At the PET-MAD-S 1.6 (machine-learned potential) level, SrHgTe2 (R-3m) shows a volume of 33.2 Å³/atom.